* monoclinic gallium sesquioxide, P(O) center (site 1 of 3), 1 in 18: r2SCAN+D3(BJ) (remark: doubtful: it includes the strain energy of another functional's geometry) substitution energy 7.14 eV
* Zr3CN2 (P-1), Si(C) center, 1 in 4: DFT (PBE) substitution energy 3.48 eV
* ordered WS0.75Se1.25 (P3m1), Br(S) center (site 2 of 3), 1 in 9: PBE+D3(BJ) substitution energy 1.85 eV
* ordered Sn0.25Ge0.75 (P3m1), Al(Ge) center (site 3 of 9), 1 in 27: DFT (r2SCAN) substitution energy -0.06 eV
* Ti-Mo-Al compound TiMoAl6 (C2/m), Sn(Al) center (next to 8 Al, 3 Mo and 1 Ti), 1 in 18: DFT (r2SCAN) substitution energy 1.35 eV
* copper zinc gallium sulfide (CuZn2GaS4) (I-42m), Al(Zn) center, 1 in 8: DFT (PBEsol) substitution energy 0.89 eV
* SnMoS4 (P-6m2), V substituting for Mo, 1 in 4: PET-OMAD-S+D3(BJ) (machine-learned potential) substitution energy -0.18 eV
* NbW2MoSe8 (Pmm2), Cl substituting for Se (site 1 of 4), 1 in 16: rev-vdW-DF2 (remark: doubtful: it includes the strain energy of another functional's geometry) substitution energy 0.26 eV
* Cu2ZnSiSe4 (I-4), Bi substituting for Si, 1 in 4: WC (remark: doubtful: it includes the strain energy of another functional's geometry) substitution energy 1.41 eV
* ordered InSe0.5S0.5 (R3m), As(S) center, 1 in 7: MACE-MPA-0+D3(BJ) (machine-learned potential) substitution energy 1.50 eV
* antiperovskite CdNi3C, Ga(Cd) center, 1 in 8: PET-OMAD-S (machine-learned potential) substitution energy -0.74 eV
* ordered Ga0.4Al0.6Sb (C2), Sn(Ga) center, 1 in 6: DFT (r2SCAN) (remark: doubtful) substitution energy 1.21 eV
* HfTiCN (R3m), Ta(Hf) center, 1 in 7: DFT (PBEsol) substitution energy 0.91 eV
* HfZr (P-6m2), Ta substituting for Hf, 1 in 18: DFT (PBEsol) substitution energy 0.65 eV
* ordered Sn0.5Ge0.5 (R-3m), Ga(Sn) center, 1 in 14: DFT (PBE) substitution energy -0.19 eV
* niobium iron antimonide (F-43m), Zr(Nb) center, 1 in 8: DFT (PBE) substitution energy -0.28 eV
* Pt2S2SeTe (Pm), Br substituting for Se, 1 in 4: PET-MAD-S 1.6 (machine-learned potential) (remark: doubtful: it includes the strain energy of another functional's geometry) substitution energy 0.53 eV
* RuB2-type osmium diboride, Mn(Os) center, 1 in 8: DFT (PBE) (remark: doubtful: it includes the strain energy of another functional's geometry) substitution energy -0.67 eV
* TiSn3Se8 (P-3m1), In substituting for Sn (site 2 of 2), 1 in 9: MACE-MPA-0+D3(BJ) (machine-learned potential) substitution energy 0.22 eV
* GaAlP2 (P3m1), Si substituting for P (next to 3 Al and 1 Ga), 1 in 18: r2SCAN+D3(BJ) (remark: doubtful: it includes the strain energy of another functional's geometry) substitution energy 2.80 eV
* GaAl3N4 (P-43m), Si substituting for Al, 1 in 12: DFT (PBEsol) substitution energy 1.99 eV
* Pt4TeS3Se4 (P3m1), As substituting for Se (site 2 of 2), 1 in 12: LAK (remark: doubtful: it includes the strain energy of another functional's geometry) substitution energy 0.67 eV
* PbSb2Te4 (R-3m), Br substituting for Te (3-fold site), 1 in 16: r2SCAN+rVV10 substitution energy -0.06 eV
* lead cadmium selenide (Pb3CdSe4) (R-3m), In(Pb) center (site 1 of 2), 1 in 12: DFT (PBE) (remark: doubtful: it includes the strain energy of another functional's geometry) substitution energy 0.51 eV
* calcium lanthanum aluminum oxide (CaLaAlO4) (I4mm), Ge(Al) center, 1 in 5: MACE-MPA-0 (machine-learned potential) substitution energy 4.52 eV
* GST-124 (R3m), Se(Te) center (next to 3 Sb), 1 in 16: DFT (LDA) substitution energy -0.14 eV
* GeSi3 (P3m1), Ga substituting for Si (next to 1 Ge and 3 Si), 1 in 27: PET-OMAD-S (machine-learned potential) substitution energy 0.24 eV
* ordered CoGe0.125Si0.875 (R3), Ni(Co) center (site 4 of 4), 1 in 16: SevenNet-l3i5 (machine-learned potential) substitution energy 0.28 eV
* NiCoGe2Si2 (R3m), Pd(Co) center, 1 in 4: SevenNet-0 (machine-learned potential) substitution energy 0.43 eV
* Ti2GeSi3 (P2), Ga substituting for Ge (site 1 of 2), 1 in 6: DFT (r2SCAN) substitution energy 0.13 eV
* HfSn2S5Se (P3m1), Te substituting for Se, 1 in 4: DFT (PBE) (remark: doubtful: it includes the strain energy of another functional's geometry) substitution energy 0.70 eV
* Zr6CN5 (P2/m), O substituting for N (site 3 of 3), 1 in 10: MACE-MPA-0 (machine-learned potential) substitution energy -1.62 eV